{"formula": "monoclinic NaCuSe2", "sg": "P21/c, monoclinic", "xc": "r2SCANh", "ΔH_f [eV atom⁻¹]": -0.6}